Calculated properties

- cubic RuSi (Pm-3m, #221), Al diffusion via vacancies, on Si's site, paired with a vacancy of Si: RPBE on r²SCAN geometries (remark: not checked against measurements) solute–vacancy binding energy (positive = attractive) -0.05 eV